DFT results

crystal; theory; remark; log10 of the desorption rate constant in s⁻¹ at 200 °C; log10 of the desorption rate constant in s⁻¹ at 300 °C; log10 of the desorption rate constant in s⁻¹ at 400 °C
CH3CH2CH3 on Ir(211); detailed balance with unit sticking on rev-vdW-DF2; this method missed its lab check on binding energies; 9.9; 10.8; 11.4